Calculated properties

## Ca1 Hf1 Mn1 O4 (space group Pmc2_1)
r2SCAN+U results
density: 6.61 g/cm³
energy above competing phases: 75 meV/atom

## O8 Ru3 Sr2 (space group C2/m)
r2SCAN+rVV10 results
density: 5.66 g/cm³
energy above competing phases: 66 meV/atom
cohesive energy: 5.44 eV/atom

## Be3 Cu2 Ni2 Si1 (space group Pn-3m)
DFT (r2SCAN) results
density: 6.39 g/cm³
energy above competing phases: 46 meV/atom
cohesive energy: 4.42 eV/atom
states at Fermi level: 0.33 per eV per atom

## C8 Ge1 Mg4 Ta6 (space group P2/m)
DFT (r2SCAN) results
density: 8.93 g/cm³
energy above competing phases: 118 meV/atom
cohesive energy: 6.65 eV/atom
states at Fermi level: 0.22 per eV per atom

## Ca1 Cd1 Ni2 O12 Sm4 (space group P-1)
DFT (r2SCAN) results
density: 7.26 g/cm³
energy above competing phases: 31 meV/atom

## Hg1 In1 Na2 (space group F-43m)
r2SCAN+rVV10 results
density: 6.47 g/cm³
energy above competing phases: 15 meV/atom
cohesive energy: 1.65 eV/atom
states at Fermi level: 0.32 per eV per atom

## Al3 B1 N4 (space group Cm)
DFT (r2SCAN) results
density: 3.30 g/cm³
energy above competing phases: 259 meV/atom
cohesive energy: 5.82 eV/atom

## Ta5Si8 (space group I4/mcm)
DFT (r2SCAN) results
density: 9.68 g/cm³
energy above competing phases: 297 meV/atom
cohesive energy: 6.13 eV/atom
states at Fermi level: 0.38 per eV per atom

## CsNaAgSeCl (space group Cmc21)
r2SCAN+rVV10 results
density: 4.30 g/cm³
cohesive energy: 3.12 eV/atom

## Ir1 Nb1 Zn2 (space group F-43m)
DFT (r2SCAN) results
density: 11.65 g/cm³
cohesive energy: 4.49 eV/atom

## Ni2Ge (space group Pnma)
DFT (r2SCAN) results
density: 9.10 g/cm³
energy above competing phases: 3 meV/atom
cohesive energy: 4.65 eV/atom
states at Fermi level: 0.51 per eV per atom

## Lu2 Pd1 (space group I4/mmm)
r2SCAN+rVV10 results
density: 11.18 g/cm³
cohesive energy: 5.12 eV/atom
states at Fermi level: 0.46 per eV per atom

## Al2 Ca1 Ir2 (space group I4/mmm)
DFT (r2SCAN) results
density: 8.77 g/cm³
energy above competing phases: 58 meV/atom
cohesive energy: 5.51 eV/atom
states at Fermi level: 0.35 per eV per atom

## titanium diantimonide (space group Pnma)
r2SCAN+rVV10 results
density: 7.44 g/cm³
energy above competing phases: 68 meV/atom
cohesive energy: 3.89 eV/atom
states at Fermi level: 0.22 per eV per atom

## C4 Hf2 Nb1 Ti1 (space group P2/m)
DFT (r2SCAN) results
density: 9.78 g/cm³
energy above competing phases: 23 meV/atom
cohesive energy: 7.75 eV/atom
states at Fermi level: 0.21 per eV per atom

## B6 Nb2 Si1 Ti2 (space group P-6m2)
DFT (r2SCAN) results
density: 5.60 g/cm³
energy above competing phases: 50 meV/atom
cohesive energy: 6.72 eV/atom
states at Fermi level: 0.35 per eV per atom

## Ag1 Bi1 Ra1 Te3 (space group Cmcm)
r2SCAN+rVV10 results
density: 7.61 g/cm³
energy above competing phases: -13 meV/atom
cohesive energy: 3.31 eV/atom

## Ir3 Ru3 V1 (space group P6_3/m)
DFT (r2SCAN) results
density: 16.14 g/cm³
energy above competing phases: 34 meV/atom
cohesive energy: 6.70 eV/atom
states at Fermi level: 0.50 per eV per atom

## LiTi16Ta5C14O9 (space group Cm)
DFT (r2SCAN) results
density: 6.81 g/cm³
energy above competing phases: 65 meV/atom
cohesive energy: 7.17 eV/atom
states at Fermi level: 0.25 per eV per atom

## Sc18Zr6TaAl15C32 (space group Cm)
DFT (r2SCAN) results
density: 4.32 g/cm³
cohesive energy: 6.37 eV/atom
states at Fermi level: 0.091 per eV per atom

## Cd1 La3 Li1 O6 (space group R-3c)
DFT (r2SCAN) results
density: 7.03 g/cm³
cohesive energy: 5.86 eV/atom

## Na4 O12 Si3 Sn2 (space group R-3c)
DFT (r2SCAN) results
density: 3.88 g/cm³
energy above competing phases: 5 meV/atom
cohesive energy: 5.25 eV/atom

## O8 V2 W1 (space group P-3m1)
r2SCAN+U results
density: 4.38 g/cm³
energy above competing phases: 45 meV/atom

## Ga2 Ta1 (space group Cmcm)
DFT (r2SCAN) results
density: 11.08 g/cm³
cohesive energy: 4.78 eV/atom
states at Fermi level: 0.316 per eV per atom

## Gd2 O2 Se2 V1 (space group R-3m)
DFT (r2SCAN) results
density: 7.22 g/cm³
energy above competing phases: 17 meV/atom
cohesive energy: 6.02 eV/atom

## Ca9CdO10 (space group C2/m)
DFT (r2SCAN) results
density: 3.84 g/cm³
energy above competing phases: 0 meV/atom
cohesive energy: 5.44 eV/atom

## Cu6 Ga1 Pt1 (space group Fm-3m)
DFT (r2SCAN) results
density: 10.81 g/cm³
energy above competing phases: 50 meV/atom
cohesive energy: 4.11 eV/atom
states at Fermi level: 0.34 per eV per atom

## Ca1 Mg1 S2 (space group Pmma)
DFT (r2SCAN) results
density: 2.63 g/cm³
energy above competing phases: 32 meV/atom
cohesive energy: 4.46 eV/atom

## Li6 N4 Zn3 (space group P3m1)
DFT (r2SCAN) results
density: 3.82 g/cm³
energy above competing phases: 21 meV/atom
cohesive energy: 2.96 eV/atom

## Bi1 Ge1 Te2 (space group P-3m1)
r2SCAN+rVV10 results
density: 6.73 g/cm³
energy above competing phases: 108 meV/atom
cohesive energy: 2.99 eV/atom
states at Fermi level: 0.10 per eV per atom

## GdBi17As6Te17S (space group P1)
r2SCAN+rVV10 results
density: 7.54 g/cm³
energy above competing phases: 107 meV/atom
cohesive energy: 2.87 eV/atom

## indium oxide fluoride (space group Pmmn)
optB86b-vdW results
density: 6.28 g/cm³
measured: InOF (Fddd): density 6.6 g/cm³